{"compound": "Sc₃Zn₃N", "space_group": "Fd3̄m, #227", "method": "r²SCAN", "shear modulus of elasticity [GPa]": 84, "Young's modulus [GPa]": 202}
{"compound": "Ra₅Ta₄O₁₅", "space_group": "P3̄m1, #164", "method": "r²SCAN", "shear modulus of elasticity [GPa]": 60, "Young's modulus [GPa]": 154}